First-principles data

According to r2SCAN-L, Si substituting for B in InCaB₂O₆ (R-3, #148) (1/8 substitution) (remark: doubtful: it includes the strain energy of another functional's geometry) has a substitutional energy of -1.34 eV. According to PET-OMat-S (machine-learned potential), Sr substituting for K (site 1 of 2) in TlScK₂Cl₆ (R3, #146) (1/8 substitution) has a substitutional energy of -1.14 eV. At the r²SCAN level, Ru substituting for Rh in Ir2RhGa4 (I4/mmm) (1 in 4) shows a substitutional energy of 0.47 eV. At the HSE06 level, Ba substituting for Cs in CaCsHF₂ (P4/mmm, #123) (1/8 substitution) (remark: doubtful: it includes the strain energy of another functional's geometry) shows a substitutional energy of 1.54 eV. At the SevenNet-l3i5 (machine-learned potential) level, As substituting for Si in BaRh4Si4 (I4/m) (1 in 12) shows a substitutional energy of 0.72 eV. According to r2SCAN+D3(BJ)-ATM, Ge substituting for Ga in defect stannite Ga₂ZnSe₄ (I-42m, #121) (1/10 substitution) has a substitutional energy of 1.98 eV. At the PET-OMat-S (machine-learned potential) level, Co substituting for Fe (site 4 of 4) in Fe15Ni (Pm-3m) (1 in 30) shows a substitutional energy of -0.10 eV. At the PET-OMat-S (machine-learned potential) level, Zr substituting for Pt in PtTe (R-3m, #166) (1/14 substitution) (remark: doubtful: it includes the strain energy of another functional's geometry) shows a substitutional energy of -0.61 eV.